First-principles data

reaction ZnH(NH2)⁺(g) → ZnH⁺(g) + NH2(g) | ωB97M-V//ωB97X-D3(BJ) (remark: not checked against measurements) | 0 K dissociation energy 2.49 eV
hexagonal CSi [No. 186], 4H polytype, [2-1-13] uniaxial tension, all other stress components zero | DFT-r2SCAN | effective elastic modulus of the slowest sound wave at tensile strain ε = 15% 68.4 GPa
cubic AuBiLi2 [No. 216], cell and coordinates from the r²SCAN meta-GGA | DFT-r2SCAN (remark: the lattice has imaginary phonons at 295 K in one or more functionals) | ρλ at constant λ 39.1 ×10⁻¹⁶ Ω m²
low-density amorphous InGaZnO4 (4.75 g/cm³), O atom (neighbours Ga at 1.82 Å (which has 4 O), Zn at 1.92 Å (4 O), In at 2.14 Å (6 O); 3.97 Å from the defect) at interstitial H (charge -1; as H on metal; nearest metals Zn at 1.7 Å, In at 1.8 Å, Zn at 2.9 Å, In at 3.2 Å and Ga at 3.3 Å) | r²SCAN ΔSCF (remark: not checked against measurements; a learned potential made the glass; usually not the lowest form at this charge; without the cell's charged background, about 0.2 eV higher per unit of positive charge) | O 1s core-level shift (CLS) from the mean O binding energy in the pristine film -0.60 eV